First-principles data

| Crystal | Symmetry | System | Method | Remark | Substitution energy [eV] |
|---|---|---|---|---|---|
| orthorhombic GeSi3O8 | Cmmm | substitutional Al on the Ge site (Al(Ge)), substitution level 1/4 | DFT (PBEsol) | doubtful: it includes the strain energy of another functional's geometry | -2.84 |
| hexagonal lanthanum vanadium germanide (LaVGe3) | P6_3/mmc | substitutional Ba on the La site (Ba(La)), substitution level 1/6 | DFT (r2SCAN) | - | 1.20 |
| rocksalt tantalum carbide | Fm-3m | substitutional P on the C site (P(C)), substitution level 1/16 | PET-OMat-S (machine-learned potential) | - | 1.71 |
| rhombohedral scandium zinc aluminum oxide (ScZnAlO4) | R3m | substitutional Si on the Al site (Si(Al)), substitution level 1/4 | DFT (PBEsol) | - | 2.97 |
| monoclinic zirconium ruthenium platinum silicide (Zr4RuPt3Si4) | Pm | substitutional As on the Si site (As(Si)) (site 2 of 4), substitution level 1/8 | DFT (PBE) | - | 0.36 |
| LiMg2Pt | R-3m | In substituting for Li, under +2% of biaxial strain in the (111) plane, 1 in 8 | MACE-MPA-0 (machine-learned potential) | - | 0.51 |
| β-Sn3N4 | P63/m | O substituting for N (site 2 of 2), 1 in 16 | DFT (PBE) | doubtful: it includes the strain energy of another functional's geometry | -2.49 |
| trigonal K2SnGeSb2 | P3m1 | substitutional Bi on the Sn site (Bi(Sn)) (site 1 of 2), substitution level 1/8 | r2SCAN+D3(BJ) | doubtful: it includes the strain energy of another functional's geometry | 0.74 |
| cubic zirconium tantalum carbide (Zr3TaC4) | Pm-3m | substitutional Hf on the Zr site (Hf(Zr)), substitution level 1/12 | DFT-LDA | doubtful: it includes the strain energy of another functional's geometry | -0.22 |
| orthorhombic yttrium scandium indium nitride (YScInN3) | Imm2 | substitutional Ti on the In site (Ti(In)), substitution level 1/9 | PET-OMat-S (machine-learned potential) | - | -3.73 |
| NbWSe4 | P-6m2 | In substituting for W, 1 in 4 | DFT (r2SCAN) | doubtful: it includes the strain energy of another functional's geometry | 3.42 |
| WMoTe4 | P-6m2 | Sc substituting for Mo, 1 in 4 | PET-OMat-S (machine-learned potential) | doubtful: it includes the strain energy of another functional's geometry | -0.57 |
| zincblende gallium arsenide | - | substitutional B on the Ga site (B(Ga)), substitution level 1/16 | SCAN | doubtful: it includes the strain energy of another functional's geometry | 1.35 |
| Hf2ZrS6 | P-3m1 | Cl substituting for S (site 1 of 3), 1 in 24 | r2SCAN+D3(BJ)-ATM | - | -0.20 |
| tetragonal cadmium indium gallium selenide (CdInGaSe4) | I-4 | substitutional Pb on the Ga site (Pb(Ga)), substitution level 1/5 | DFT (PBE) | - | 1.38 |
| CaZnC2O6 | R-3 | B substituting for C, 1 in 8 | DFT (r2SCAN) | doubtful | -0.68 |
| triclinic GaAl5P4Sb2 | P1 | substitutional S on the Sb site (S(Sb)) (next to 4 Al), substitution level 1/4 | PBEsol+D3 | doubtful: it includes the strain energy of another functional's geometry | -1.27 |
| tetragonal WMo3Ge4Si4 | P4mm | substitutional Bi on the Si site (Bi(Si)) (next to 3 Ge, 3 Mo, 2 Si and 2 W), substitution level 1/8 | DFT (PBE) | - | 3.33 |
| hexagonal magnesium zinc sulfide (Mg3ZnS4) | P-6m2 | substitutional In on the Zn site (In(Zn)), substitution level 1/4 | MACE-MPA-0 (machine-learned potential) | - | 0.70 |
| trigonal Sn2SiGe3 | P3m1 | substitutional Bi on the Sn site (Bi(Sn)) (next to 3 Ge and 1 Sn), substitution level 1/12 | DFT (r2SCAN) | doubtful | 0.94 |
| rocksalt lead telluride | Fm-3m | substitutional Ag on the Pb site (Ag(Pb)), substitution level 1/16 | DFT-LDA | doubtful: it includes the strain energy of another functional's geometry | 1.18 |
| orthorhombic magnesium hafnium boride (MgHfB4) | Pmmm | substitutional Cd on the Mg site (Cd(Mg)), substitution level 1/4 | r2SCAN+rVV10 | doubtful: it includes the strain energy of another functional's geometry | 2.49 |
| Hg2STe | R3m | Sb substituting for Te, 1 in 7 | DFT-LDA | doubtful: it includes the strain energy of another functional's geometry | 0.73 |
| rhombohedral Ga2NP | R3m | substitutional O on the N site (O(N)), substitution level 1/7 | DFT-LDA | doubtful: it includes the strain energy of another functional's geometry | -1.65 |
| tetragonal Si2GeSn | P-4m2 | substitutional P on the Ge site (P(Ge)), substitution level 1/8 | PET-OMAD-S (machine-learned potential) | - | 0.29 |
| orthorhombic WMo3S6Se2 | Pmm2 | substitutional Br on the Se site (Br(Se)), substitution level 1/4 | DFT-LDA | doubtful: it includes the strain energy of another functional's geometry | 0.81 |
| hexagonal WMoS2Se2 | P-6m2 | substitutional Fe on the Mo site (Fe(Mo)), substitution level 1/4 | PBE+D3(BJ) | - | 2.81 |
| Ge2Sb4SeTe7 | P1 | Sn substituting for Sb (site 3 of 4), 1 in 8 | rVV10 | - | -0.29 |
| cubic Zr-Al-Sn compound Zr6AlSn | Pm-3 | substitutional Zn on the Al site (Zn(Al)), substitution level 1/4 | DFT (PBEsol) | - | 0.56 |
| B2 NiAl | Pm-3m | Pb substituting for Al, 1 in 16 | DFT (PBE) | doubtful: it includes the strain energy of another functional's geometry | 3.50 |
| WMoSe4 | P-6m2 | Cr substituting for Mo, 1 in 4 | PBE+D3(BJ) | doubtful | 0.74 |
| rhombohedral VTiCN | R3m | substitutional Nb on the Ti site (Nb(Ti)), substitution level 1/7 | AM05 | doubtful: it includes the strain energy of another functional's geometry | 1.36 |